Computed values

Calculations on a (010) slab of orthorhombic ordered WGe₀.₅Si₁.₅ (Amm2, orthorhombic) (6.9 Å thick film) with rSCAN (remark: doubtful) yield an average DOS within approximately ±0.2 eV of the Fermi level of 0.586 states/eV per atom.

With LDA, we obtain for a (001) slab of orthorhombic Mo₂C (7.8 Å thick film) an average DOS within approximately ±0.2 eV of the Fermi level of 0.774 states/eV per atom.

With LDA, we obtain for a (111) slab of body-centered cubic Au (7.5 Å thick film) an average DOS within approximately ±0.2 eV of the Fermi level of 0.311 states/eV per atom.

With PBE+D3(BJ), we obtain for a sheet of 4Hb-TaSe2 (P63/mmc) (5 layers) an average DOS within approximately ±0.2 eV of the Fermi level of 0.579 states/eV per atom.

Calculations on the (100) surface of FeCoB2 (Pmn21) (6.0 Å film) with PBE yield an average DOS within approximately ±0.2 eV of the Fermi level of 0.647 states/eV per atom, a DOS spin polarization near E_F of -44.40 % and a max. atomic spin moment m_s of 1.966 μ_B.

Calculations on a (10-10) slab of L11 CoPt (R-3m, rhombohedral) (3.8 Å thick film) with PBEsol yield an average DOS within approximately ±0.2 eV of the Fermi level of 1.317 states/eV per atom, a DOS spin polarization near E_F of -65.15 % and a max. atomic spin moment m_s of 2.016 μ_B.

Calculations on rhombohedral CuScAsCl (R3m, rhombohedral) with PBE+D3(BJ) yield an average DOS within approximately ±0.2 eV of the Fermi level of 0.899 states/eV per atom and a Fermi velocity averaged over the Fermi surface of 2.501 10⁵ m/s.

With PBE+D3(BJ), we obtain for a sheet of 2H-VS₂ (5 ML) an average DOS within approximately ±0.2 eV of the Fermi level of 0.397 states/eV per atom, a DOS spin polarization near E_F of -30.76 % and a max. atomic spin moment m_s of 0.783 μ_B.

Calculations on the (101) surface of RhPb2 (I4/mcm) (6.7 Å film) with PBE yield an average DOS within approximately ±0.2 eV of the Fermi level of 0.607 states/eV per atom.

With r2SCAN, we obtain for trigonal niobium molybdenum nitride NbMoN₂ (P3m1, trigonal) an average DOS within approximately ±0.2 eV of the Fermi level of 0.311 states/eV per atom.

Calculations on the (100) surface of PtBi2 (I4/mmm) (6.8 Å film) with PBE yield an average DOS within approximately ±0.2 eV of the Fermi level of 0.602 states/eV per atom.

With PBE+D3(BJ), we obtain for AgInSe2 (P4/nmm) an average DOS within approximately ±0.2 eV of the Fermi level of 0.286 states/eV per atom.

Calculations on fluorite-type PtAl₂ with PBEsol yield an average DOS within approximately ±0.2 eV of the Fermi level of 0.390 states/eV per atom and a Fermi velocity averaged over the Fermi surface of 9.971 10⁵ m/s.

Calculations on a sheet of trigonal ordered Ta₀.₇₅Nb₀.₂₅S₂ (P-3m1, trigonal) (2 ML) with optB88-vdW (remark: doubtful) yield an average DOS within approximately ±0.2 eV of the Fermi level of 0.507 states/eV per atom.

With PW91, we obtain for a (110) slab of CsCl-type HfCo (4.5 Å thick film) an average DOS within approximately ±0.2 eV of the Fermi level of 0.791 states/eV per atom and a max. atomic spin moment m_s of 0.000 μ_B.

Calculations on a (110) slab of cubic AuLiGa intermetallic (F-43m, cubic) (10.6 Å thick film) with RPBE+D3 yield an average DOS within approximately ±0.2 eV of the Fermi level of 0.440 states/eV per atom.

Calculations on a (111) slab of antifluorite Rh₂P (9.5 Å thick film) with PBE yield an average DOS within approximately ±0.2 eV of the Fermi level of 0.434 states/eV per atom.

Calculations on the (110) surface of FePt2Hg (P4/mmm) (4.1 Å film) with r2SCAN yield an average DOS within approximately ±0.2 eV of the Fermi level of 0.434 states/eV per atom and a DOS spin polarization near E_F of -15.70 %.

With r2SCAN, we obtain for a (111) slab of Pd (9.1 Å thick film) an average DOS within approximately ±0.2 eV of the Fermi level of 2.159 states/eV per atom.

With LDA, we obtain for tetragonal hafnium zirconium nitride HfZr₂N₃ (I4/mmm, tetragonal) an average DOS within approximately ±0.2 eV of the Fermi level of 0.314 states/eV per atom.

Calculations on Nb3Ga2 (P4/mbm) with PBEsol yield an average DOS within approximately ±0.2 eV of the Fermi level of 0.412 states/eV per atom.

Calculations on a (111) slab of cubic MoIr₃ intermetallic (Pm-3m, cubic) (4.4 Å thick film) with PBE yield an average DOS within approximately ±0.2 eV of the Fermi level of 0.991 states/eV per atom.

With PBE, we obtain for a (001) slab of rocksalt ScN (15.7 Å thick film) an average DOS within approximately ±0.2 eV of the Fermi level of 0.016 states/eV per atom.

With PBEsol, we obtain for the (100) surface of RuP (Pnma) (5.5 Å film) an average DOS within approximately ±0.2 eV of the Fermi level of 1.091 states/eV per atom.

Calculations on a (001) slab of titanium nitride TiN (10.4 Å thick film) with rev-vdW-DF2 yield an average DOS within approximately ±0.2 eV of the Fermi level of 0.417 states/eV per atom.

With PBE+D3(BJ), we obtain for monoclinic palladium titanium molybdenum sulfide PdTiMoS₆ (Cm, monoclinic) an average DOS within approximately ±0.2 eV of the Fermi level of 0.207 states/eV per atom.

Calculations on a (010) film of Fe₃Co intermetallic (thickness ≈ 8 Å, indexed as {110} in the underlying cubic cell) with r2SCAN yield an average DOS within approximately ±0.2 eV of the Fermi level of 0.669 states/eV per atom, a DOS spin polarization near E_F of -59.56 % and a max. atomic spin moment m_s of 3.013 μ_B.

With PBE+rVV10L, we obtain for the (110) surface of Li2AuGa (F-43m) (8.7 Å film) an average DOS within approximately ±0.2 eV of the Fermi level of 0.264 states/eV per atom.

Calculations on a (11-20) slab of WC-type TaC (6.0 Å thick film) with RPBE yield an average DOS within approximately ±0.2 eV of the Fermi level of 0.444 states/eV per atom.

Calculations on tetragonal CoNiIn₂ intermetallic (P4/mmm, tetragonal) with PBEsol yield an average DOS within approximately ±0.2 eV of the Fermi level of 0.507 states/eV per atom, a Fermi velocity averaged over the Fermi surface of 5.016 10⁵ m/s, a DOS spin polarization near E_F of -2.75 % and a max. atomic spin moment m_s of 0.717 μ_B.

With PBEsol, we obtain for a (110) slab of tetragonal Mn₂CoPd intermetallic (P4/mmm, tetragonal) (6.2 Å thick film) an average DOS within approximately ±0.2 eV of the Fermi level of 0.965 states/eV per atom, a DOS spin polarization near E_F of 20.15 % and a max. atomic spin moment m_s of 3.686 μ_B.

With PBE, we obtain for a (001) film of tantalum niobium germanide Ta₂NbGe₆ (~14 Å thick ({0001} of the parent hexagonal lattice), outermost Ta replaced by W) an average DOS within approximately ±0.2 eV of the Fermi level of 0.524 states/eV per atom.